Simulation summary

Formula & Space group & System & Theory & Remark & Result \\
\hline
Mg$_{2}$Sn$_{2}$As$_{3}$ & R3m & - & DFT (LDA) & - & DOS within ~0.2 eV of E$_{F}$ 0.331 states/eV per atom \\
(11$\bar{2}$0) TiWC surface & P3m1 & 7.5 Å thick & DFT (LDA) & - & DOS within ~0.2 eV of E$_{F}$ 0.811 states/eV per atom \\
WMo$_{2}$ & - & (110) thin film, around 9 Å in thickness & DFT-PBEsol & - & DOS within ~0.2 eV of E$_{F}$ 0.836 states/eV per atom \\
TiGeSi & - & (001) thin film, ca. 9 Å thick, in the ordered crystal's own setting & SCAN & - & DOS within ~0.2 eV of E$_{F}$ 0.745 states/eV per atom \\
CoCuAl2 & Cmme & (110) surface, 8.5 Å film & DFT-PBE & - & DOS within ~0.2 eV of E$_{F}$ 0.517 states/eV per atom \\
LuLaTe$_{6}$ & Amm2 & - & optB88-vdW & doubtful & DOS within ~0.2 eV of E$_{F}$ 0.244 states/eV per atom \\
(001) NaCl-type YBi surface & - & 15.6 Å thick & DFT-PBE & - & DOS within ~0.2 eV of E$_{F}$ 0.134 states/eV per atom \\
TiMoNH & R3m & - & DFT-PBE & - & DOS within ~0.2 eV of E$_{F}$ 0.472 states/eV per atom; average Fermi velocity 3.568 10⁵ m/s \\
InBi & P4/nmm & (100) surface, 12.4 Å film & DFT-PBE & doubtful & DOS within ~0.2 eV of E$_{F}$ 0.567 states/eV per atom \\
Zr$_{3}$CN$_{2}$ & P$\bar{3}$m1 & - & DFT-PBE & - & DOS within ~0.2 eV of E$_{F}$ 0.296 states/eV per atom \\
(001) TiNiSi$_{2}$ surface & Pmmn & 14.5 Å thick & DFT-r2SCAN & - & DOS within ~0.2 eV of E$_{F}$ 0.513 states/eV per atom \\
(010) FeB$_{4}$ surface & Pnnm & 7.9 Å thick & DFT-PBE & doubtful & DOS within ~0.2 eV of E$_{F}$ 0.363 states/eV per atom \\
ZrGa2-type TiAl$_{2}$ & - & - & DFT-PBEsol & - & DOS within ~0.2 eV of E$_{F}$ 0.444 states/eV per atom \\
(100) V$_{3}$B$_{2}$ surface & P4/mbm & 11.4 Å thick & DFT-r2SCAN & - & DOS within ~0.2 eV of E$_{F}$ 0.558 states/eV per atom \\
SnGeSe$_{4}$ & P2/m & - & DFT (LDA) & doubtful & DOS within ~0.2 eV of E$_{F}$ 0.190 states/eV per atom \\
NbWSe4 & Cm & sheet, 2 layers & rev-vdW-DF2 & - & DOS within ~0.2 eV of E$_{F}$ 0.543 states/eV per atom \\